amorphous SiO2 with 4.1 OH per 100 Å² of surface, reaction O-H* + HfCl4 → O-HfCl3* + HCl at a full inhibitor layer of (3-aminopropyl)triethoxysilane (bound by APTES + H* → SiC7H18NO2* + C2H6O; 1.4 per nm²), less one molecule per cell,, lateral cell area 1.45 nm², under 10 Pa of gas by transition-state theory on r2SCAN+rVV10 (remark: not checked against measurements; one patch of a glass that a learned potential made; the slab has a lower form; with estimated vibrations) → Arrhenius activation energy of the reaction from the adsorbed state (250 °C) 0.83 eV, log10 of the prefactor of the reaction from the adsorbed state in s⁻¹ (250 °C) 13.1, log10 of the rate constant of the reaction from the adsorbed state in s⁻¹ (250 °C) 5.1, log10 of the reverse rate constant in s⁻¹ (250 °C) 12.3, log10 of the reaction probability per collision (250 °C) 0.0